Computed values

subsurface C interstitial in Al-terminated γ-TiAl(110), indices of the four-atom cell, 1.5 C atoms/nm², most stable site up to 2.15 Å deep; RPBE on rescaled rev-vdW-DF2 geometries (remark: the same calculation in rev-vdW-DF2 missed its lab check on pure metals); carbon absorption energy from CH4 gas with release of 2 H2 to the gas phase (positive = endothermic): 0.75 eV; relative energy vs. surface C: -0.82 eV
subsurface interstitial H under the Al-terminated NiAl(100) surface, 1.5 H atoms/nm², most stable site 2.15 to 4.3 Å deep; BEEF-vdW on rescaled rev-vdW-DF2 geometries (remark: the same calculation in rev-vdW-DF2 missed its lab check on pure metals; the clean slab may be magnetic); E_abs(H) vs. ½ H2(g) (exothermic if < 0): 0.98 eV